Simulation summary

Crystal & Space group & Case & Functional & Remark & Energy relative to the unstrained cell [meV/atom] & Mean in-plane stress, positive in tension [GPa] \\
\hline
PdNi₃Si₄ & Pm & -3% isotropic strain within the (001) plane & GFN1-xTB (tight binding) & doubtful: it relaxed to a cell whose proportions differ from the given one's by over 8% & 9.631 & -3.379 \\
ordered HgS₀.₅Se₀.₅ & P3m1 & -2.25% (0001) biaxial strain, out-of-plane dimension fixed & DFT (PBE) & - & 10.96 & -2.604 \\
CdZn₂S₃ & P3m1 & -0.8% isotropic strain within the (0001) plane & PET-OMat-S (machine-learned potential) & - & 0.990 & -0.928 \\
Mg₃GeO₄ & Cm & -1.5% isotropic strain within the (010) plane & rev-vdW-DF2 & - & 3.164 & -2.990 \\